Simulation summary

r2SCAN+rVV10 run on RaCuS3 (P21) finished: PDOS(EF) of radium 6d orbitals per eV per atom of Ra = 0.11, PDOS(EF) of copper 3d orbitals per eV per atom of Cu = 0.74, PDOS(EF) of sulfur 3p orbitals per eV per atom of S = 0.65
r2SCAN+rVV10 run on monoclinic La₆SbAs₂Se₃ (C2/m) finished: PDOS(EF) of lanthanum 5d orbitals per eV per atom of La = 0.59, PDOS(EF) of lanthanum 4f orbitals per eV per atom of La = 0.11, PDOS(EF) of antimony 5s orbitals per eV per atom of Sb = 0.002, PDOS(EF) of antimony 5p orbitals per eV per atom of Sb = 0.098, PDOS(EF) of arsenic 4s orbitals per eV per atom of As = 0.001, PDOS(EF) of arsenic 4p orbitals per eV per atom of As = 0.063
r2SCAN run on orthorhombic Y₃Mg₂Pd₂ (Cmmm) finished: PDOS(EF) of yttrium 4d orbitals per eV per atom of Y = 0.90, PDOS(EF) of palladium 4d orbitals per eV per atom of Pd = 0.10
r2SCAN run on orthorhombic Pd₇Ag₅ (Pmm2) finished: PDOS(EF) of palladium 4d orbitals per eV per atom of Pd = 1.00, PDOS(EF) of silver 4d orbitals per eV per atom of Ag = 0.055
r2SCAN run on orthorhombic Sr₃RhZn₂ (Pnma) finished: PDOS(EF) of strontium 4d orbitals per eV per atom of Sr = 0.57, PDOS(EF) of rhodium 4d orbitals per eV per atom of Rh = 0.40, PDOS(EF) of zinc 3d orbitals per eV per atom of Zn = 0.007
r2SCAN run on hexagonal Sc₄AlC₂Bi (P6̄m2) finished: PDOS(EF) of scandium 3d orbitals per eV per atom of Sc = 0.44, PDOS(EF) of aluminum 3p orbitals per eV per atom of Al = 0.34, PDOS(EF) of carbon 2p orbitals per eV per atom of C = 0.017, PDOS(EF) of bismuth 6s orbitals per eV per atom of Bi = 0.015, PDOS(EF) of bismuth 6p orbitals per eV per atom of Bi = 0.28
r2SCAN run on tetragonal CaRh₂Sn₂ (I4/mmm) finished: PDOS(EF) of calcium 3d orbitals per eV per atom of Ca = 0.23, PDOS(EF) of rhodium 4d orbitals per eV per atom of Rh = 0.36, PDOS(EF) of tin 5s orbitals per eV per atom of Sn = 0.037, PDOS(EF) of tin 5p orbitals per eV per atom of Sn = 0.25
r2SCAN run on ScRh3 (Pm-3m) finished: PDOS(EF) of scandium 3d orbitals per eV per atom of Sc = 0.43, PDOS(EF) of rhodium 4d orbitals per eV per atom of Rh = 0.82
r2SCAN+U run on cubic Bi₁₂VO₂₀ (I23) finished: PDOS(EF) of bismuth 6s orbitals per eV per atom of Bi = 0.019, PDOS(EF) of bismuth 6p orbitals per eV per atom of Bi = 0.33, PDOS(EF) of vanadium 3d orbitals per eV per atom of V = 1.09, PDOS(EF) of oxygen 2p orbitals per eV per atom of O = 0.054
r2SCAN run on orthorhombic La₂Au₃Ge (Pmm2) finished: PDOS(EF) of lanthanum 5d orbitals per eV per atom of La = 0.74, PDOS(EF) of lanthanum 4f orbitals per eV per atom of La = 0.10, PDOS(EF) of gold 5d orbitals per eV per atom of Au = 0.058, PDOS(EF) of germanium 4s orbitals per eV per atom of Ge = 0.028, PDOS(EF) of germanium 4p orbitals per eV per atom of Ge = 0.53
r2SCAN+U run on monoclinic RbV₂WO₈ (C2/m) finished: PDOS(EF) of vanadium 3d orbitals per eV per atom of V = 0.16, PDOS(EF) of tungsten 5d orbitals per eV per atom of W = 0.35, PDOS(EF) of oxygen 2p orbitals per eV per atom of O = 0.028
r2SCAN run on Sc4RhCu2Zn (R-3m) finished: PDOS(EF) of scandium 3d orbitals per eV per atom of Sc = 0.73, PDOS(EF) of rhodium 4d orbitals per eV per atom of Rh = 0.22, PDOS(EF) of copper 3d orbitals per eV per atom of Cu = 0.13, PDOS(EF) of zinc 3d orbitals per eV per atom of Zn = 0.015
r2SCAN run on hexagonal Ni₁₂Pt₂Si₇ (P6̄) finished: PDOS(EF) of nickel 3d orbitals per eV per atom of Ni = 0.38, PDOS(EF) of platinum 5d orbitals per eV per atom of Pt = 0.40, PDOS(EF) of silicon 3p orbitals per eV per atom of Si = 0.23
r2SCAN run on hexagonal Ni₂TaSn (P6₃/mmc) finished: PDOS(EF) of nickel 3d orbitals per eV per atom of Ni = 0.59, PDOS(EF) of tantalum 5d orbitals per eV per atom of Ta = 0.84, PDOS(EF) of tin 5s orbitals per eV per atom of Sn = 0.016, PDOS(EF) of tin 5p orbitals per eV per atom of Sn = 0.28
r2SCAN run on tetragonal Cu₂InAl₃ (P4̄m2) finished: PDOS(EF) of copper 3d orbitals per eV per atom of Cu = 0.049, PDOS(EF) of indium 5s orbitals per eV per atom of In = 0.031, PDOS(EF) of indium 5p orbitals per eV per atom of In = 0.30, PDOS(EF) of aluminum 3p orbitals per eV per atom of Al = 0.29
r2SCAN+rVV10 run on monoclinic Sn₅Te₆ (C2/m) finished: PDOS(EF) of tin 5s orbitals per eV per atom of Sn = 0.23, PDOS(EF) of tin 5p orbitals per eV per atom of Sn = 0.12, PDOS(EF) of tellurium 5s orbitals per eV per atom of Te = 0.014, PDOS(EF) of tellurium 5p orbitals per eV per atom of Te = 0.50